Simulation summary

Task: estimate the r2SCAN+rVV10 result for a C atom (bonded to N and 3 C) of intact adsorbed Ta(NtBu)(NEt2)3 on bare C54-phase TiSi2(001) (areal coverage of 0.64 per square nanometer) (remark: the thin slab distorts; the surface is metastable, as it has a lower form; partly dissociated, with a bond stretched by over 18%; at best metastable, as a reacted form is lower; a bond of the surface opens).
Answer: carbon–nitrogen bond length 1.44 Å, length of the C–C bond 1.54 Å and height above the topmost non-hydrogen atom of the adsorbate-free surface 3.7 Å

Task: estimate the optB88-vdW//rev-vdW-DF2 result for the reaction CH3CH2I* → C2H5* + I* on Ru(0001) precovered with 1.9 chd per nm² (1.59 nm² cell, chd: 1,3-cyclohexadiene) (remark: the same calculation in rev-vdW-DF2 missed its lab check on clean surfaces' barriers; any barrier to entering the layer is left out; further bonds break past the saddle).
Answer: E_a,app (from the gas-phase reactant) -1.17 eV

Q: What does harmonic transition-state theory on RPBE//rev-vdW-DF2 give for the reaction MoHCp(CO)3* + O* → MoH(cyclo[CCHCHCHCH])(CO)3* + OH* on Mo(110) (remark: an adsorbate's ring lies on the surface, and has nearly left its metal; a much lower path may exist)?
A: The log10 of the site-normalized backward rate constant in s⁻¹ at unit coverages, 300 °C is -2.9.

Task: estimate the r2SCAN on HSE06 geometries result for interstitial O next to interstitial O in cubic Y2O3 (Ia-3) (charge +1, spin 1/2, about C1 symmetry, nucleus: Y with 6 O at 2.16 to 2.32 Å, 2.3 Å from the atom with the most spin) (remark: the isotropic part lacks core polarization).
Answer: ⁸⁹Y isotropic hyperfine coupling constant 3.24 MHz and anisotropic ⁸⁹Y hyperfine parameter b (A∥ = a + 2b) -0.14 MHz

Q: What does PBEsol ΔSCF on r2SCAN geometries give for Al on Zr's site next to W on Hf's site in HfZrO4 (Pc) (polar orthorhombic phase, Hf and Zr in alternate (001) planes, charge +1, atom: O with 1 W at 1.88 Å, 1 Zr at 2.11 Å and 1 Hf at 2.24 Å, 1.9 Å from the defect) (remark: such values missed their lab check)?
A: The ΔE_B(O 1s) relative to the same site in the perfect lattice is 0.39 eV and the O 1s binding energy minus its site-averaged value in the defect-free lattice is 0.61 eV.

Task: estimate the r2SCAN ΔSCF on r2SCAN+rVV10 geometries result for a surface Ru atom (bonded to 6 Al and 4 Ru, and to Ru of the adsorbate; 0.1 Å above the adsorbate-free surface's top heavy atom) beside intact adsorbed RuCp2 on pristine RuAl (110) facet (areal coverage of 1.00 per square nanometer) (remark: its lab check passed, but had no case like this; partly dissociated, with a bond stretched by over 18%; its calibration, in a metal, may not carry over; at best metastable, as a reacted form is lower).
Answer: Ru 3d5/2 core-level binding energy (CLBE, Fermi-level reference, aligned to one measured peak) 278.56 eV

Task: estimate the HSE06 result for a Si substitutional on Hf paired with a Si substitutional on Hf in monoclinic HfO2 (P21/c, no. 14) (charge -1, spin 1/2, about C1 symmetry, nucleus: O with 1 Si at 1.70 Å and 2 Hf at 2.11 to 2.15 Å, 1.7 Å from the atom with the most spin) (remark: this charge is never the stable one).
Answer: principal component of A(¹⁷O) with the smallest absolute value -21.5 MHz, ¹⁷O HFC principal value A_ii (second largest in magnitude) -22.1 MHz, ¹⁷O principal hyperfine coupling constant (largest in magnitude) -46.5 MHz and core-polarization contribution to the ¹⁷O isotropic hyperfine coupling constant 6.01 MHz

Task: estimate the binary-encounter-Bethe (BEB) theory on G0W0 levels//ωB97X-D3(BJ) result for gaseous ZnCl(OH) (name: chloro(hydroxo)zinc) (remark: not checked against measurements).
Answer: total electron impact ionisation cross-section at 100 eV 8.07 Å², total electron impact ionisation cross-section at 200 eV 6.96 Å², total electron impact ionisation cross-section at 500 eV 4.53 Å² and total electron impact ionisation cross-section at 1000 eV 2.90 Å²

Q: What does HSE06 on r2SCAN geometries give for an O atom (bonded to 2 In and 2 Ga; to 1 In and 2 Ga without the defect; 3.80 Å from the defect) at interstitial H (charge -1; as a hydroxyl; nearest metals Ga at 2.5 Å, Ga at 2.6 Å, In at 2.6 Å, Ga at 2.8 Å and In at 2.8 Å) in amorphous In-Ga oxide (In:Ga = 1:2) (remark: such values missed their lab check; a learned potential made the glass; metals trap two of the electrons, and in HSE06 such forms are almost never as stable as charge +1; includes a lasting rearrangement of the glass)?
A: The ¹⁷O quadrupole coupling constant (C_Q) is -2.81 MHz.

Task: estimate the HSE06 result for a Rh substitutional on Ba in tetragonal perovskite BaO3Ti (each chemical potential set to the energy per atom of the pure element) (remark: the perfect host is probably unstable at 0 K; a hybrid suits this metal reservoir poorly; not checked against measurements).
Answer: E_form at the VBM (q = -1) 9.18 eV

Q: What does r2SCAN+rVV10 give for EtSH adsorbed on zinc-blende ZnS(110), with one H2S for each top Zn, a third of them split into SH and H (coverage 0.82 × 10¹⁴ cm⁻², molecular state) (remark: at best metastable, as a reacted form is lower in r2SCAN+rVV10)?
A: The deformation energy of the surface is 0.02 eV, the deformation energy of the adsorbate is 0.00 eV, the interaction energy between the distorted adsorbate and distorted surface is -0.44 eV and the ΔE_c,nl on adsorption (nonlocal dispersion term) is -0.22 eV.

Q: What does TASK give for an N vacancy near the interface of SiO2 on the polar faces of GaN (1.3 Å into the GaN from interface 1, the Ga face, (0001), of GaN against SiO2) (remark: one site in one model; a metastable level in HSE06; the defect moves or rebonds away from this site; includes a wider rearrangement of the stack; a lower state of another sort isn't counted; its rebonding leaves an atom further out short of a bond; the same calculation in HSE06 missed its lab check)?
A: The +3/+2 trap level above the GaN valence band edge is 1.44 eV.